Calculated properties

r2SCAN run on BePd2S3 in C2/m finished: κph,a (300 K, r2SCAN BTE) = 15.65 W/mK, κL along b at 300 K (r2SCAN, phonon BTE) = 33.98 W/mK, κph ∥ c (300 K, BTE, r2SCAN) = 15.72 W/mK, Λ50 at 300 K (phonon BTE, r2SCAN) = 144.7 nm, isotopically pure average lattice thermal conductivity at 300 K (r2SCAN, BTE) = 23.51 W/mK, fractional four-phonon contribution to the inverse lifetime of heat-carrying phonons at 300 K from Boltzmann transport theory at the r2SCAN level = 7.9 %
r2SCAN+rVV10 run on MgS3Zn2 in I-4m2, temperature: 300 finished: LTC in the direction of easiest heat flow at 300 K from the phonon Boltzmann equation at the r2SCAN level = 18.78 W/mK, isotopically pure average lattice thermal conductivity at 300 K (r2SCAN, BTE) = 17.51 W/mK, fractional four-phonon contribution to the inverse lifetime of heat-carrying phonons at 300 K from Boltzmann transport theory at the r2SCAN level = 10.2 %, Λ50 at 300 K (phonon BTE, r2SCAN) = 217.4 nm, κph,a (300 K, r2SCAN BTE) = 18.78 W/mK, κL along b at 300 K (r2SCAN, phonon BTE) = 18.78 W/mK
r2SCAN run on HfN5Ti3 in C2/m finished: modulus of rigidity (G) = 165 GPa, E = 409 GPa
r2SCAN run on Pa3SnN4 in P4/mmm finished: modulus of rigidity (G) = 62 GPa, E = 160 GPa